First-principles data

According to DFT-PBEsol, Ti6PtPb (Pm-3) has a G of 70 GPa and an elastic modulus (E) of 180 GPa.